Calculated properties

When IrAl3 in #25 is calculated with r2SCAN+rVV10, the transverse speed of sound in a polycrystal is 2.782 km/s and the elastic Debye temperature is 383.4 K.